DFT results

uncovered (111) face of iridium, surface Ir atom (bonded to 9 Ir, and to Cl and Hf of the adsorbate; 0.1 Å above the adsorbate-free surface's top heavy atom) beside intact adsorbed HfCl4, θ = 0.98 nm⁻² | r²SCAN ΔSCF on r²SCAN+rVV10 geometries (remark: its lab check passed, but had no case like this) | Ir 4f7/2 BE (vs. EF, one-point calibration to experiment): 60.51 eV | ΔBE(Ir 4f7/2) vs. the substrate peak: -0.30 eV | initial-state contribution to the Ir 4f7/2 core-level shift relative to the substrate peak: -0.34 eV | relaxation contribution to the Ir 4f7/2 chemical shift with respect to the substrate peak: 0.04 eV
shorted capacitor of wurtzite Al0.67Sc0.33N (0001) on Pt(111) and under Al(111), 8 cation planes thick, ordered alloy with zigzag chains of the rarer cation, fcc Pt and fcc Al strained to fit the film, abrupt single-domain model, at the bottom electrode | PBEsol with a finer k-mesh on r²SCAN+rVV10 geometries (remark: the same calculation in r2SCAN+rVV10 missed its lab check; an electrode reconstructed; includes any change in the interface's bonding) | ΔφBn on switching P from pointing toward the electrode to pointing away from it: -0.51 eV
gas-phase DEA reaction SiHF₂Cl + e⁻ → SiHFCl + F⁻ | B2GP-PLYP-D3(BJ)//ωB97X-D3(BJ) (remark: not checked against measurements) | 0 K thermochemical threshold energy: 3.42 eV
a-InGaZnO₄ model prepared by cooling at 270 K/ps, O atom (bonded to 3 In and 1 Zn; to 4 In and 1 Zn without the defect; 3.42 Å from the defect) at interstitial H (charge -1; as a hydroxyl; nearest metals Zn at 2.4 Å, Zn at 2.5 Å, In at 2.7 Å, In at 2.8 Å and Ga at 3.2 Å) | HSE06 on r²SCAN geometries (remark: such values missed their lab check; a learned potential made the glass; metals trap two of the electrons, and in HSE06 such forms are almost never as stable as charge +1) | ¹⁷O QCC (C_Q): 4.53 MHz
W₅Si₃ (space group I4/mcm, No. 140), Siᵢ center | RPBE + dilute-defect thermodynamics (remark: not checked against measurements) | effective defect formation energy in the stoichiometric compound at low temperature: 5.10 eV
glassy Nb₂O₅, one Ar atom | r²SCAN+rVV10 (remark: not checked against measurements; a learned potential made the glass) | dissolution energy at the most favourable site (referenced to the free gas, negative for binding, 5-cell median): 0.05 eV | solution energy E_sol including ZPE at the lowest-energy site (vs. the free gas, negative = bound, median of 5 cells): 0.07 eV
zinc blende Si₀.₅Ge₀.₅, Bᵢ center, ordered alloy, total magnetic moment 1 μB for q = 0 and 0 μB for q = -1, metastable configuration for q = 0 | hybrid DFT (HSE06) (remark: one charge is never the lowest (negative U); such values missed their lab check) | ΔE_rel at q = 0, initial geometry q = -1: 0.24 eV | SHR in charge state 0, from the geometry of charge state -1: 21 | ħΩ (charge 0, 0/-1 configuration coordinate): 12 meV | ΔE_rel at q = -1, initial geometry q = 0: 0.33 eV | SHR in charge state -1, from the geometry of charge state 0: 25 | ħΩ (charge -1, 0/-1 configuration coordinate): 13 meV
gas-phase dissociative electron attachment e⁻ + GeMe3(SMe) → GeMe3⁻ + SMe | B2GP-PLYP-D3(BJ)//ωB97X-D3(BJ) (remark: not checked against measurements) | 0 K thermochemical threshold energy: 2.23 eV
Bi(NMe2)3 adsorbed on bare Cu(111), not dissociated, surface concentration 0.67E14 cm-2 | r²SCAN+rVV10 (remark: partly dissociated, with a bond stretched by over 18%; at best metastable, as a reacted form is lower in r2SCAN+rVV10) | total Bader charge summed over the adsorbate atoms, net of nuclear charge: -0.32 e | work function shift upon adsorption: -0.86 eV
clean Si(001)-(2×1) surface, band of the Si-H stretch of SiH bonded to three Si (one mode per cell) at the reacting site after the step PH3(g) → PH2* + H* (at the two atoms of one dimer (bare Si and bare Si)), slab model with a cell area of 2.4 nm² | r²SCAN+rVV10 (remark: the product may have lower forms) | harm. freq.: 2164 1/cm | 0→1 transition wavenumber (Morse oscillator estimate): 2084 1/cm | harmonic band position after H → D exchange: 1557 1/cm
HCl adsorbed on Al-terminated RuAl(100) | detailed balance with unit sticking on r²SCAN+rVV10//rev-vdW-DF2 (remark: the same calculation in rev-vdW-DF2 missed its lab check on binding energies) | log10 of the desorption rate constant in s⁻¹ at 200 °C: 11.2 | log10 of the desorption rate constant in s⁻¹ at 300 °C: 11.6 | log10 of the desorption rate constant in s⁻¹ at 400 °C: 12.0
amorphous 5:1:6 indium-gallium-zinc oxide, nearest metal to an H on metal at an O vacancy holding one H (charge -1; with two electrons trapped on metals) | r²SCAN ΔSCF (remark: not checked against measurements; a learned potential made the glass; most sites may ionize in a larger cell; some sites include a lasting rearrangement of the glass; most sites are probably less stable than at charge +1) | 1σ width of the Zn 2p core-level shift (CLS) distribution for the 4 sites where that species is Zn: 0.17 eV
atomic H on CH-precovered Rh(111) (4.0 CH/nm²), periodic surface cell of 1.01 square nanometres | RPBE//rev-vdW-DF2 (remark: the same calculation in rev-vdW-DF2 missed its lab check on clean surfaces) | E_form (ref. H₂(g)): -0.34 eV | change in adsorbate binding energy from the clean surface (positive = weakened, negative = strengthened): 0.04 eV
amorphous 1:2:1 indium-gallium-zinc oxide, O atom (bonded to 1 In, 2 Ga and 1 Zn at 1.87 to 2.61 Å), defect-free, melt-quenched sample 4 | r²SCAN with semicore states (remark: such values missed their lab check; a learned potential made the glass) | ¹⁷O QCC (C_Q): 3.79 MHz
ZnSe (space group F4̄3m, No. 216), copper replacing zinc at the intrinsic stacking fault on the (111) plane, in the q = -1 charge state | DFT (r2SCAN) (remark: not checked against measurements) | dopant segregation energy at the site closest to the fault plane, taken from the side of the polar fault with the lower dopant energy, negative values meaning segregation is favored: 0.030 eV | dopant segregation energy at the most favorable site near the fault, taken from the side of the polar fault with the lower dopant energy, negative values meaning segregation is favored: 0.009 eV
α-Al₂O₃ (space group R3̄c, No. 167), (Ga_Al + Hᵢ) complex, defect charge -1, C3 point symmetry | PBEsol at r²SCAN's lattice | H–Ga bond length at the defect: 1.586 Å
H2 adsorbed on Ru(0001) precovered with 0.6 cymene per nm², 1.59 nm² cell, cymene: p-cymene | rev-vdW-DF2 | q_Bader(ads): -0.08 e | adsorbate-induced work function change: -0.08 eV | highest harmonic vibrational frequency of the adsorbate: 2165 1/cm
antipolar Pbca phase of HfO₂ with 6.25% Si substitution on the cation sublattice, εxx = εyy = -2% referred to the polar phase's (001) plane, this phase's own lowest-energy orientation, one SQS realization, Hf₃₀Si₂O₆₄ | r²SCAN+rVV10 | average QTAIM atomic charge of Si: 3.28 e | average QTAIM atomic charge of Hf: 2.73 e | average QTAIM atomic charge of O: -1.38 e
missing O atom with 2 H atoms added, near the boundary of amorphous HfO₂ on amorphous InGa₃Zn₂O₈, 0.1 Å deep in a-HfO₂, measured from interface 2 | hybrid DFT (HSE06) (remark: one site in one model; the defect moves or rebonds away from this site; a lower structure may be missing; the passivant doesn't stay bonded at the defect; includes a wider rearrangement of the stack; not checked against measurements) | dissociation energy into 2 separate interstitial H atoms 3.8 Å into amorphous HfO₂ (positive if bound), Fermi level at the valence band maximum of amorphous InGa₃Zn₂O₈: -0.90 eV | Eb (positive = bound) vs. 2 isolated interstitial H atoms 3.8 Å into a-HfO₂, EF at midgap of a-InGa₃Zn₂O₈: -0.90 eV | BE (positive if bound) vs. 2 separate interstitial H 3.8 Å into a-HfO₂, EF set at the a-InGa₃Zn₂O₈ CBM: -0.90 eV
the reaction Nb(N(CH3)2)3* → Nb(N(CH3)2)2* + N(CH3)2* on Si-terminated NbSi2(10-12) | harmonic transition-state theory on rev-vdW-DF2 (remark: this method missed its lab check on barriers; the surface itself rearranges; the barrier may be too low, as DFT didn't follow the whole path) | log₁₀ of the forward rate constant kf (s⁻¹) at 200 °C: 2.8 | log₁₀ of the forward rate constant kf (s⁻¹) at 300 °C: 4.6 | log₁₀ of the forward rate constant kf (s⁻¹) at 400 °C: 5.8 | log10(k_rev/s⁻¹) at 300 °C, per site at unit coverages: 1.4
α-GaN, Taᵢ center, ground-state configuration along the migration path | hybrid DFT (HSE06) (remark: a rival form or path lies close; not checked against measurements) | relaxation volume in charge state +2 with the Fermi level at the valence band maximum: 22.5 Å3 | relaxation volume (charge state +2, electron reservoir at the CBM): 34.7 Å3
gas-phase reaction ZrCl(NH2)3 → ZrCl(NH2)2 + NH2 | ωB97M(2)//PBE0-D3(BJ) (remark: not checked against measurements) | BDE at 298 K: 418.2 kJ/mol
third intermediate in the aqueous cleavage of the Sn-O bond of Sn(OH)3-OSn(OH)3 (a cluster model of SnO2) by oxalic acid, 3 further explicit waters, etchant at 1 mol/L, a path on which the metal first binds the new group; at this point: with the bond whole and a new group other than water on the metal | B3LYP-D4/C-PCM | interatomic distance r(Sn-O) for the bond to the departing group: 2.147 Å
amorphous In-Zn oxide (In:Zn = 5:1), O vacancy holding one H (charge 0; as H on metal; the missing O was bonded to 3 In and 1 Zn; nearest metals Zn at 2.1 Å, In at 2.1 Å, In at 2.2 Å, In at 2.4 Å and In at 3.4 Å) | hybrid DFT (HSE06) (remark: not checked against measurements; a learned potential made the glass; it may ionize in a larger cell) | energy above the average of the two neighbouring charge states (positive values indicate a form that is never stable): 1.58 eV